DFT results

Q: What does DFT (PBEsol) give for a neutral K interstitial in K5Cl4I (C2/m) (30-atom cell) (remark: doubtful: the moment doesn't fit the electron count, so bands are partly filled on this k-mesh)?
A: The net spin moment of the cell is 0.556 μB and the largest spin moment on one atom is 0.011 μB.